Q: What does r²SCAN give for CaPd2AgZn2 in P-3m1 (remark: without LO-TO splitting)?
A: The maximum zone-center phonon frequency (no LO-TO splitting) is 203 cm^-1.